Calculated properties

Task: estimate the r2SCAN+rVV10 with PBEsol's Born charges and ε∞ result for rhombohedral perovskite praseodymium orthoaluminate.
Answer: εs (at 0 K) 23.2

Task: estimate the r²SCAN result for fluorine substituting for oxygen in amorphous indium gallium zinc oxide (In:Ga:Zn = 4:1:1) (remark: a learned potential made the glass; not checked against measurements; some sites trap no further electrons; some of its traps are shallow in r2SCAN, and may ionise in a larger cell).
Answer: spread (1σ) of the +1/-1 defect transition level over sites 0.35 eV

Task: estimate the rev-vdW-DF2 result for a 0°-aligned WS2 homobilayer with a lateral offset midway between those of AbA BcB and AbA CaC stacking (out-of-plane pressure of 2 GPa, stacking labeled bottom to top, anions in uppercase) (remark: not checked against measurements; sensitive to the choice of valence shells).
Answer: H − H(AbA BcB) 27.05 meV per unit cell and interlayer spacing d (between the facing atomic planes) 2.958 Å

Task: estimate the RPA@PBEsol//r2SCAN+rVV10 result for SiMe3(NMe2) adsorbed on α-cristobalite SiO2(101) with 2.4 OSiMe3 and 2.4 OH per nm² (0.61 intact molecules per nm²) (remark: not checked against measurements; one of several forms of this termination).
Answer: adsorption energy E_ads (negative = exothermic) -0.25 eV

Task: estimate the CCSD(T)//ωB97X-D3(BJ) result for electron-impact cracking of IrFCl gas to IrCl⁺ + F + 2e⁻ (remark: not checked against measurements).
Answer: thermochemical threshold Eth(0 K) 13.72 eV

Q: What does LDA give for antipolar o-ZrO2 (Pbca) (polar-phase (001) in-plane lattice, ε∥ = +3%, this phase in its lowest-energy epitaxial orientation) (remark: not checked against measurements)?
A: The energy above the polar Pca2_1 film is -26.8 meV per formula unit.

Q: What does r2SCAN+rVV10 give for a full inhibitor layer of butylphosphonic acid (bound by BuPO3H2 + H* → PC4H10O3* + H2) on dimerized Si(100)-(2×1) surface saturated with one H atom per dimer atom (surface cell area 1.18 nm², 5.1 molecules nm⁻²) (remark: this method missed its lab check on layers' densities and losses; this layer may not form)?
A: The average ΔE of reaction per molecule is -1.53 eV and the reaction energy of putting back the most weakly held molecule is -1.23 eV.

Task: estimate the ωB97M-V without VV10//ωB97X-D3(BJ) result for gaseous AlHPh (name: hydrido(phenyl)aluminium).
Answer: molecular dipole moment 0.91 D

Q: What does LDA on r2SCAN+rVV10 geometries give for the Mo/o-Hf0.5Zr0.5O2/Mo stack in short circuit ((001)-oriented Pca2_1 film, (110)-oriented metal) (8 cation planes thick, ordered alloy, bcc Mo strained to fit the film, abrupt single-domain model, polarization counted from cubic fluorite, polarized from bottom to top, with one O vacancy between cation planes 1 and 2 from the bottom, on a site that is fourfold in the bulk, one per 79 Å², neutral cell) (remark: not checked against measurements; the defect is spread over several sites)?
A: The uncorrected E_vac relative to O2 at 0 K is 6.01 eV.

Q: What does r2SCAN + T-matrix and Boltzmann transport give for a substitutional manganese impurity at the germanium site (Mn_Ge) in zinc-blende Ge0.5Si0.5 (1×10²⁰ neutral defects per cm³, each with 3 unpaired electrons, host modeled as ordered) (remark: this method missed its lab check; leaves out scattering by the defect's spin or reorientation; rough, as its electronic state depends on the k-points; the real, disordered material conducts heat much less well)?
A: The average rate of phonon scattering by defects at 0.5 THz is 0.36 ns⁻¹, the average rate of phonon scattering by defects at 1 THz is 10 ns⁻¹, the average rate of phonon scattering by defects at 1.5 THz is 240 ns⁻¹, the average rate of phonon scattering by defects at 2 THz is 170 ns⁻¹, the average rate of phonon scattering by defects at 3 THz is 99 ns⁻¹ and the average rate of phonon scattering by defects at 4 THz is 77 ns⁻¹.

Task: estimate the PBEsol on HSE06 geometries result for F on C's site next to a vacancy of C in 4H-SiC [P63mc] (4H polytype, charge +2, spin 1/2, on the quasi-cubic site of C and the quasi-cubic site of C, about C1 symmetry, nucleus: Si with 3 C at 1.87 to 1.90 Å and 1 Si at 2.65 Å, with the most spin) (remark: the isotropic part lacks core polarization).
Answer: isotropic ²⁹Si hyperfine parameter A_iso -215 MHz and anisotropic ²⁹Si hyperfine constant b (A∥ = a + 2b) -29.2 MHz

Task: estimate the r²SCAN result for interstitial H in non-crystalline In-Ga oxide of metal ratio In:Ga = 1:2 (simulation cell of 180 atoms, sample ID 4, Fermi level at the conduction band bottom, energies vs. ½H2) (remark: a learned potential made the glass; the activation energy is too high, to judge by measurements).
Answer: E_f + Em (lowest formation energy, long-range migration barrier), q = +1 0.35 eV

Q: What does TASK on r2SCAN geometries give for GaN (P63mc) with Mg on 6.25% of the Ga sites (2.7×10²¹ cm⁻³) (periodic array of neutral dopants, at the undoped r2SCAN lattice, no spin-orbit coupling) (remark: not checked against measurements)?
A: The Mg character of the CBM is 0.3 % and the Ec(minority spin) − Ec(majority spin) is 0.013 eV.

Q: What does CCSD(T)//ωB97X-D3(BJ) give for the gas-phase ion-pair formation e⁻ + SiMe2(SMe) → SiMe2⁺ + SMe⁻ + e⁻ (remark: not checked against measurements)?
A: The thermochemical threshold Eth(0 K) is 8.70 eV.

Q: What does PBEsol give for tetragonal (P42/nmc) Hf0.5Zr0.5O2 co-doped with Al on 6.25% and Y on 6.25% of the cation sites, with compensating vacancies on 3.12% of the O sites (σ = 0, single SQS configuration, Hf14Zr14Al2Y2O62) (remark: not checked against measurements; the tetragonal cell is distorted, and is tetragonal only on average)?
A: The short lattice constant of the pseudocubic cell is 5.085 Å, the second-longest pseudocubic lattice parameter is 5.091 Å and the long-axis lattice parameter of the pseudocubic cell is 5.136 Å.

Q: What does B2GP-PLYP-D3(BJ)//ωB97X-D3(BJ) give for the gas-phase reaction e + TaFCl4 → TaFCl3 + Cl⁺ + 2e (remark: not checked against measurements)?
A: The thermochemical threshold Eth(0 K) is 16.81 eV.